First-principles data

1. the reaction 5 MoCl4(g) + 29/3 SiH3CH3(g) → Mo5Si3(s) + 20/3 SiCl3CH3(g) + 13 H2(g) + 3 CH4(g): rev-vdW-DF2 (remark: this method missed its lab check, putting depositions too far uphill) electronic energy of reaction -19.53 eV, ΔG at 200 °C with each gas at 1 bar -22.27 eV, ΔG at 300 °C with each gas at 1 bar -22.79 eV, ΔG at 400 °C with each gas at 1 bar -23.35 eV
2. the reaction Rh(CH2CHCH2)(CO)2(g) + 3 NH3(g) → Rh(s) + 3 HCN(g) + 2 CO(g) + 11/2 H2(g): RPBE//rev-vdW-DF2 (remark: this method missed its lab check, putting depositions too far uphill) electronic energy of reaction 7.32 eV, ΔG at 200 °C with each gas at 1 bar 1.99 eV, ΔG at 300 °C with each gas at 1 bar 1.15 eV, ΔG at 400 °C with each gas at 1 bar 0.30 eV
3. reaction Co(iPr-amd)2(g) + Si2H6(g) → Co(s) + 2 SiH3N(C(CH3)(NCH(CH3)2))(CH(CH3)2)(g), iPr-amd: N,N'-diisopropylacetamidinate: RPBE//rev-vdW-DF2 (remark: this method missed its lab check, putting depositions too far uphill) electronic energy of reaction -1.94 eV, ΔG at 200 °C with each gas at 1 bar -1.91 eV, ΔG at 300 °C with each gas at 1 bar -1.92 eV, ΔG at 400 °C with each gas at 1 bar -1.92 eV
4. reaction Ir(C2H4)2Cp(g) + 5/2 CH3OH(g) → Ir(s) + 9/2 C2H4(g) + 5/2 HCHO(g): r²SCAN+rVV10//rev-vdW-DF2 (remark: this method missed its lab check, putting depositions too far uphill) electronic energy of reaction 3.16 eV, ΔG at 200 °C with each gas at 1 bar 0.05 eV, ΔG at 300 °C with each gas at 1 bar -0.50 eV, ΔG at 400 °C with each gas at 1 bar -1.05 eV
5. reaction TiCpCl3(g) + 3 Al(C2H5)3(g) → TiAl(s) + AlCp(g) + AlCl3(g) + 9 C2H4(g) + 9/2 H2(g): r²SCAN+rVV10//rev-vdW-DF2 (remark: this method missed its lab check, putting depositions too far uphill) electronic energy of reaction 11.04 eV, ΔG at 200 °C with each gas at 1 bar 2.60 eV, ΔG at 300 °C with each gas at 1 bar 1.13 eV, ΔG at 400 °C with each gas at 1 bar -0.34 eV
6. gas-to-solid reaction forming one Ni(s) from NiCl₂(g) and 2/3 NH₃(g), with 1/3 N₂(g) and 2 HCl(g) as by-products: RPBE//rev-vdW-DF2 (remark: this method missed its lab check, putting depositions too far uphill) electronic energy of reaction -0.42 eV, ΔG at 200 °C with each gas at 1 bar -0.85 eV, ΔG at 300 °C with each gas at 1 bar -0.90 eV, ΔG at 400 °C with each gas at 1 bar -0.96 eV
7. the reaction 2 MoCl5(g) + 10/3 (CH3)3CNH2(g) → Mo2N(s) + 10/3 CH3C(CH2)CH3(g) + 7/6 N2(g) + 10 HCl(g): r²SCAN+rVV10//rev-vdW-DF2 (remark: this method missed its lab check, putting depositions too far uphill) electronic energy of reaction 6.32 eV, ΔG at 200 °C with each gas at 1 bar -1.09 eV, ΔG at 300 °C with each gas at 1 bar -2.36 eV, ΔG at 400 °C with each gas at 1 bar -3.64 eV
8. reaction Cu(hfac)2(g) + H2(g) → Cu(s) + 2 Hhfac(g), Hhfac: hexafluoroacetylacetone (enol), hfac: hexafluoroacetylacetonate: r²SCAN+rVV10//rev-vdW-DF2 (remark: this method missed its lab check, putting depositions too far uphill) electronic energy of reaction -0.79 eV, ΔG at 200 °C with each gas at 1 bar -0.92 eV, ΔG at 300 °C with each gas at 1 bar -0.98 eV, ΔG at 400 °C with each gas at 1 bar -1.03 eV
9. reaction 2 Ni(iPr-dad)2(g) + 3 [Al(CH3)2Cl]2(g) → Ni2Al3(s) + 3/2 AlCl3(g) + 3/2 AlCl(g) + 12 CH3CCH(g) + 8 HCN(g) + 22 H2(g), iPr-dad: 1,4-diisopropyl-1,4-diazabutadiene: r²SCAN+rVV10//rev-vdW-DF2 (remark: this method missed its lab check, putting depositions too far uphill) electronic energy of reaction 52.91 eV, ΔG at 200 °C with each gas at 1 bar 19.50 eV, ΔG at 300 °C with each gas at 1 bar 13.77 eV, ΔG at 400 °C with each gas at 1 bar 8.03 eV
10. reaction Mo(N(CH3)2)4(g) + 4 NH3(g) → Mo(s) + 8 HCN(g) + 14 H2(g): RPBE//rev-vdW-DF2 (remark: this method missed its lab check, putting depositions too far uphill) electronic energy of reaction 14.67 eV, ΔG at 200 °C with each gas at 1 bar 0.44 eV, ΔG at 300 °C with each gas at 1 bar -1.83 eV, ΔG at 400 °C with each gas at 1 bar -4.14 eV
11. reaction 13/3 Al(CH3)3(g) + ZrF4(g) → ZrAl3(s) + 4/3 AlF3(g) + 13/2 C2H6(g): RPBE//rev-vdW-DF2 (remark: this method missed its lab check, putting depositions too far uphill) electronic energy of reaction -3.89 eV, ΔG at 200 °C with each gas at 1 bar -3.32 eV, ΔG at 300 °C with each gas at 1 bar -3.30 eV, ΔG at 400 °C with each gas at 1 bar -3.26 eV
12. reaction Ti(CH3)2Cp2(g) + 2 (CH3)3CNH2(g) → Ti(s) + 2 CpH(g) + 2 CH3C(CH3)NH(g) + 4 CH3(g): optB88-vdW//rev-vdW-DF2 (remark: this method missed its lab check, putting depositions too far uphill) electronic energy of reaction 11.28 eV, ΔG at 200 °C with each gas at 1 bar 6.45 eV, ΔG at 300 °C with each gas at 1 bar 5.59 eV, ΔG at 400 °C with each gas at 1 bar 4.74 eV